initially bare TiN(100), after adding 8.4 O per nm², one impact of a neutral 25 eV Ar atom, incident along the normal, aimed at a point 0.1 Å from the highest Ti atom, on a line that passes 0.10 Å from Ti at the top and 1.90 Å from O 0.2 Å above the top, slab at 0 K, depths below the host's highest atom, negative above it by r2SCAN molecular dynamics (remark: one trajectory, not a mean) => shortest projectile–atom distance in the 1.2 fs snapshot 4.26 Å, shortest projectile–atom distance in the 7.1 fs snapshot 3.61 Å, shortest projectile–atom distance in the 13 fs snapshot 2.96 Å, shortest projectile–atom distance in the 18.9 fs snapshot 2.31 Å, shortest projectile–atom distance in the 24.9 fs snapshot 1.72 Å, shortest projectile–atom distance in the 28.7 fs snapshot 1.53 Å
excess Ir atom in non-crystalline TiSi2O6, q = +1, EF = Eg/2 above the VBM, average of the lowest-energy sites of all cells by HSE06 on r2SCAN geometries (remark: not checked against measurements; a learned potential made the glass) => solution energy relative to a free iridium atom -3.55 eV
In-Ga-Zn oxide (amorphous, 4:1:1 metal atomic ratio), Zn atom (bonded to 4 O at 1.91 to 2.08 Å), pristine structure from quench run 5 by LAK on r2SCAN geometries (remark: such values missed their lab check; a learned potential made the glass) => ⁶⁷Zn quadrupolar coupling constant C_Q 23.7 MHz
Ar at the (10-11)[1-210] symmetric tilt grain boundary of hcp Ru, areal solute density 1/0.66 nm⁻² by DFT (PBEsol) (remark: only its sign in r2SCAN was checked against measurements) => Δ(2γ_int) per solute atom in the Rice-Wang model, solute in the as-cleaved position (negative = embrittling) -6.32 eV